Computed values

the gas-phase reaction [Mg(OEt)2]2 → 2 Mg(OEt)2 by ωB97M(2)//PBE0-D3(BJ) (remark: not checked against measurements) -> dissociation enthalpy at 298 K 285.1 kJ/mol